Simulation summary

Calculations on an O vacancy near the interface of SiO2 on Si3N4 (2.6 Å into the amorphous SiO2 from interface 2, at a site bonded to 2 Si) with HSE06 hybrid DFT (remark: one site in one model; a metastable level; not converged with the cell's size; this method missed its lab check) yield a (+2/+1) charge transition level above the VBM of amorphous Si3N4 of 1.29 eV, a (+2/+1) charge transition level below the CBM of amorphous Si3N4 of 3.15 eV, a (+2/+1) charge transition level above the VBM of amorphous SiO2 of 3.63 eV and a (+2/+1) charge transition level below the CBM of amorphous SiO2 of 3.84 eV.